Relaxed structures from a DFT study of the aqueous equilibrium [Ba(C2H5O7P2)(H2O)6]⁻ ⇌ [Ba(C2H4O7P2)(H2O)4]²⁻ + 2 H2O + H⁺; ligand, in any protonation state: 1-hydroxyethane-1,1-diphosphonate

They can include metastable forms and fragments. Learned potentials proposed many of the starting structures.

A dissolved species (1 Ba, 2 C, 20 H, 15 O and 2 P atoms, charge -2, singlet), relaxed in B3LYP-D4 in a continuum of water:
40
pbc="F F F"
Ba 0.054 -0.994 0.148
O -2.035 0.575 -0.328
P -2.251 1.793 -1.203
O -3.668 2.28 -1.321
O -1.69 1.474 -2.691
C -1.133 3.167 -0.634
C -1.323 3.406 0.861
O -1.528 4.385 -1.308
P 0.657 2.839 -1.072
O 1.079 1.567 -0.309
O 0.604 2.579 -2.592
O 1.464 4.059 -0.685
H -1.032 2.519 1.439
H -0.703 4.254 1.188
H -2.375 3.639 1.087
O 0.453 -3.847 1.847
O -0.904 -1.779 2.79
O -1.637 -3.381 0.237
O 1.044 0.97 2.298
O 2.583 -0.412 -1.228
O -0.623 -1.126 -2.593
O 1.357 -3.521 -0.62
O 2.167 -1.823 2.078
H -1.634 -3.94 -0.554
H 0.566 -4.669 2.344
H 1.783 0.359 2.448
H 1.138 -3.83 0.309
H 0.059 -1.216 -3.275
H 3.418 -0.517 -0.749
H -1.849 -1.974 2.876
H 3.027 -2.039 1.689
H -1.298 4.317 -2.249
H 2.253 0.491 -0.988
H 1.209 1.394 1.419
H -0.948 -3.775 0.844
H -0.745 1.876 -2.805
H 1.665 -2.69 2.109
H -0.466 -2.666 2.624
H -1.058 -0.263 -2.775
H 2.324 -3.479 -0.658

A dissolved species (1 Ba, 2 C, 16 H, 13 O and 2 P atoms, charge -2, singlet), relaxed in B3LYP-D4 in a continuum of water:
34
pbc="F F F"
Ba -1.256 -0.52 -0.634
O 0.271 1.617 -0.531
P 1.799 1.772 -0.475
O 2.489 0.997 -1.608
O 2.242 3.233 -0.429
C 2.317 1.032 1.169
C 1.653 1.83 2.301
O 3.758 1.213 1.241
P 1.994 -0.794 1.438
O 0.464 -0.997 1.393
O 2.591 -1.085 2.813
O 2.682 -1.598 0.327
H 1.892 2.9 2.208
H 2.012 1.48 3.28
H 0.56 1.718 2.279
O -0.937 -2.835 -2.34
O -3.449 1.242 -0.511
O -3.351 -2.3 0.083
O 1.29 -1.346 -1.902
O -1.531 0.481 -3.273
O -1.755 0.144 2.224
H 4.063 0.779 2.055
H -1.335 -2.917 -3.219
H -0.035 -2.473 -2.488
H -3.92 1.437 0.314
H -4.1 1.394 -1.213
H -3.925 -2.154 0.851
H -3.272 -3.264 0.014
H 1.683 -0.432 -1.999
H 1.788 -1.63 -1.081
H -1.189 1.371 -3.451
H -2.359 0.432 -3.776
H -2.288 -0.464 2.756
H -0.848 -0.265 2.185

A dissolved species (1 Ba, 2 C, 16 H, 13 O and 2 P atoms, charge -2, singlet), relaxed in B3LYP-D4 in a continuum of water:
34
pbc="F F F"
Ba 0.153 -1.535 0.306
O -1.834 0.159 -0.155
P -2.134 1.487 -0.82
O -3.439 2.141 -0.467
O -2.092 1.317 -2.424
C -0.71 2.613 -0.486
C -0.577 2.867 1.02
O -1.002 3.854 -1.168
P 0.889 1.965 -1.216
O 1.444 0.915 -0.24
O 0.523 1.312 -2.567
O 1.761 3.198 -1.362
H -1.474 3.383 1.393
H -0.458 1.929 1.578
H 0.298 3.503 1.224
O 0.405 -3.807 1.905
O -1.418 -2.174 2.692
O -0.459 -4.277 -0.464
O 1.395 0.13 2.317
O 2.943 -1.287 -0.461
O 0.38 -1.349 -2.489
H -1.361 -4.63 -0.473
H 0.999 -4.344 2.446
H 2.265 -0.112 2.669
H 0.451 -0.358 -2.602
H 3.663 -1.327 0.186
H -2.304 -2.558 2.617
H -0.144 4.289 -1.323
H 2.666 -0.338 -0.487
H 1.577 0.689 1.523
H -0.142 -4.337 0.499
H -1.127 1.244 -2.699
H -0.77 -2.947 2.576
H -0.366 -1.615 -3.046

A dissolved species (1 Ba, 2 C, 12 H, 11 O and 2 P atoms, charge -2, singlet), relaxed in B3LYP-D4 in a continuum of water:
28
pbc="F F F"
Ba -0.904 0.628 1.406
O -1.132 1.189 -1.248
P -0.729 -0.189 -1.802
O -1.419 -0.535 -3.114
O -0.946 -1.246 -0.696
C 1.104 -0.16 -2.136
C 1.529 -1.45 -2.851
O 1.333 0.967 -3.026
P 2.216 0.127 -0.643
O 1.486 1.026 0.367
O 2.554 -1.234 -0.021
O 3.425 0.821 -1.279
H 1.268 -2.34 -2.261
H 1.027 -1.523 -3.827
H 2.618 -1.461 -3.022
O 0.473 -2.007 1.471
O -2.582 -1.21 2.708
O 0.277 2.036 3.512
O -3.166 2.269 1.436
H 2.25 1.248 -2.839
H 1.342 -1.759 1.046
H -0.099 -2.037 0.669
H -3.551 -1.197 2.656
H -2.349 -2.151 2.752
H 1.17 2.415 3.499
H -0.108 2.325 4.354
H -3.642 2.626 2.201
H -3.444 2.82 0.687

A dissolved species with 12 outer waters (1 Ba, 2 C, 40 H, 25 O and 2 P atoms, charge -2, singlet), relaxed in B3LYP-D4 in a continuum of water:
70
pbc="F F F"
Ba -0.929 -0.992 -0.157
O 0.615 1.205 -0.16
P 2.117 1.31 0.152
O 2.896 0.165 -0.535
O 2.709 2.669 -0.207
C 2.235 1.133 1.996
C 1.685 2.401 2.666
O 3.633 0.998 2.349
P 1.333 -0.384 2.646
O -0.035 0.068 3.179
O 2.272 -0.867 3.769
O 1.173 -1.415 1.536
H 2.316 3.262 2.405
H 1.688 2.286 3.761
H 0.656 2.613 2.346
O -1.931 -2.728 -2.258
O -4.08 0.994 -2.006
O -3.835 -1.054 -0.217
O 1.443 -1.778 -1.527
O -1.426 0.392 -2.701
O -1.984 1.123 1.636
H 3.644 0.401 3.123
H -2.44 -2.109 -2.806
H -1.305 -3.145 -2.903
H -3.707 1.719 -1.434
H -4.87 1.36 -2.431
H -4.098 -0.403 -0.909
H -4.13 -1.943 -0.518
H 2.06 -1.097 -1.116
H 1.847 -2.644 -1.373
H -1.071 1.306 -2.597
H -2.397 0.515 -2.723
H -2.791 0.743 2.04
H -1.244 0.893 2.258
O -0.472 2.833 -1.892
H 0.247 3.438 -2.18
H -0.02 2.258 -1.203
O 5.073 -0.85 0.656
H 5.054 -0.177 1.36
H 4.277 -0.565 0.132
O -0.169 -3.584 -4.167
H -0.614 -3.83 -4.992
H 0.148 -2.659 -4.305
O 1.987 0.222 6.205
H 2.073 -0.176 5.296
H 1.041 0.411 6.296
O -1.8 -1.942 2.47
H -2.689 -1.572 2.633
H -1.184 -1.295 2.894
O -4.145 -3.712 -0.946
H -3.336 -3.567 -1.489
H -4.825 -3.996 -1.574
O 3.018 0.773 -3.28
H 3.007 0.572 -2.315
H 2.239 0.3 -3.629
O -2.819 2.806 -0.428
H -2.011 2.979 -0.963
H -2.491 2.279 0.335
O 1.94 4.171 -2.266
H 2.251 3.617 -1.49
H 1.969 5.085 -1.95
O -4.208 -0.427 2.368
H -5.114 -0.302 2.686
H -4.27 -0.66 1.407
O 0.703 -0.956 -3.991
H 1.044 -1.296 -3.125
H -0.111 -0.474 -3.73
O 4.179 -2.597 2.761
H 4.491 -2.093 1.98
H 3.486 -2.01 3.152

A dissolved species with 12 outer waters (1 Ba, 2 C, 36 H, 23 O and 2 P atoms, charge -2, singlet), relaxed in B3LYP-D4 in a continuum of water:
64
pbc="F F F"
Ba -0.612 -0.059 1.72
O -0.997 0.374 -0.998
P -0.122 -0.787 -1.497
O -0.643 -1.411 -2.793
O 0.05 -1.804 -0.355
C 1.576 -0.123 -1.851
C 2.397 -1.153 -2.636
O 1.383 1.065 -2.655
P 2.509 0.392 -0.32
O 1.537 1.113 0.624
O 3.087 -0.861 0.344
O 3.589 1.337 -0.865
H 2.449 -2.113 -2.104
H 1.938 -1.325 -3.62
H 3.425 -0.791 -2.793
O 1.689 -1.485 2.532
O -2.841 -1.462 2.792
O -0.035 1.632 3.873
O -2.603 2.004 1.663
H 2.22 1.561 -2.633
H 2.269 -1.318 1.733
H 1.646 -2.448 2.62
H -2.984 -1.459 3.751
H -2.925 -2.419 2.513
H 0.06 2.583 3.604
H -0.591 1.643 4.666
H -2.631 2.581 2.442
H -3.467 1.527 1.65
O -1.773 -3.782 -0.448
H -1.068 -3.083 -0.364
H -2.407 -3.369 -1.08
O 0.293 4.162 2.945
H -0.509 4.703 3.008
H 0.428 4.011 1.97
O -4.619 0.184 1.498
H -4.139 -0.498 2.028
H -5.53 0.204 1.828
O -3.041 -3.973 1.904
H -2.55 -4.611 2.444
H -2.556 -3.939 1.031
O -3.7 0.149 -1.186
H -4.041 0.145 -0.268
H -2.716 0.263 -1.105
O 5.861 0.58 -2.02
H 6.544 1.17 -1.668
H 5.01 0.884 -1.592
O -3.195 -2.321 -2.37
H -3.551 -1.521 -1.919
H -2.287 -2.02 -2.629
O -0.161 -4.079 -3.033
H -0.278 -3.095 -2.996
H -0.615 -4.371 -2.224
O 0.697 3.617 0.325
H -0.203 3.585 -0.075
H 1.002 2.668 0.384
O -1.935 3.504 -0.565
H -2.36 4.371 -0.491
H -2.268 2.99 0.208
O 3.002 3.97 -1.272
H 2.152 4.024 -0.786
H 3.259 3.022 -1.143
O 5.495 -1.796 -0.503
H 4.61 -1.495 -0.174
H 5.778 -1.045 -1.067

A dissolved species with 12 outer waters (1 Ba, 2 C, 42 H, 26 O and 2 P atoms, charge -2, singlet), relaxed in B3LYP-D4 in a continuum of water:
73
pbc="F F F"
Ba -0.446 -1.541 -0.696
O 1.168 0.579 -0.889
P 2.513 0.883 -0.212
O 3.5 -0.276 -0.374
O 3.112 2.21 -0.696
C 2.149 1.135 1.601
C 1.18 2.319 1.745
O 3.43 1.455 2.187
P 1.447 -0.348 2.499
O 0.088 -0.67 1.836
O 1.259 0.111 3.954
O 2.411 -1.524 2.387
H 1.607 3.219 1.28
H 0.988 2.535 2.806
H 0.217 2.103 1.263
O 0.08 -3.281 -2.879
O -2.926 -0.01 -0.599
O -2.957 -3.066 -0.764
O 2.122 -2.569 -0.072
O -1.075 -0.186 -3.196
O -2.29 -0.016 2.856
H 3.303 1.715 3.125
H 0.491 -2.749 -3.609
H 0.611 -4.088 -2.801
H -3.462 -0.396 0.126
H -3.338 -0.341 -1.423
H -2.986 -4.027 -0.885
H -3.478 -2.692 -1.502
H 2.698 -1.826 -0.39
H 2.182 -2.386 0.904
H -0.956 0.773 -2.982
H -2.03 -0.331 -3.343
H -2.912 -0.611 2.392
H -1.395 -0.222 2.468
O -3.696 -1.354 -3.007
H -4.546 -1.186 -3.44
H -3.279 -2.108 -3.503
O 0.818 -1.431 -4.709
H 0.105 -0.882 -4.299
H 0.521 -1.604 -5.615
O -2.617 2.697 2.397
H -2.563 2.767 1.421
H -2.523 1.73 2.569
O -2.418 -3.47 -4.098
H -2.232 -3.411 -5.047
H -1.532 -3.476 -3.666
O 2.934 1.881 4.957
H 2.442 2.702 5.11
H 2.245 1.212 4.672
O 1.671 4.198 -1.811
H 0.863 3.7 -2.051
H 2.225 3.496 -1.38
O 5.57 3.032 -0.126
H 4.638 2.738 -0.344
H 5.906 3.428 -0.943
O -0.384 2.27 -2.219
H 0.24 1.709 -1.676
H -1.113 2.502 -1.6
O -0.803 -3.207 1.707
H -0.476 -2.35 2.072
H -1.709 -3.294 2.041
O -0.995 -0.546 5.307
H -0.137 -0.331 4.858
H -1.639 -0.428 4.579
O 6.132 0.242 0.024
H 5.176 0.006 -0.107
H 6.111 1.221 -0.003
O -2.5 2.655 -0.44
H -3.24 3.147 -0.828
H -2.751 1.698 -0.515
O -4.027 -1.678 1.376
H -3.747 -2.35 0.713
H -4.979 -1.804 1.506
